[hybrid DFT (HSE06)] ZrNbSn2Sb2 (P4mm): elastic stiffness constant C33 = 237.9 GPa, elastic stiffness constant C44 = 58.17 GPa, ν_H = 0.232, v_L (polycrystal) = 4.979 km s⁻¹, aggregate shear-wave velocity V_S = 2.940 km s⁻¹, θ_D^el = 343.2 K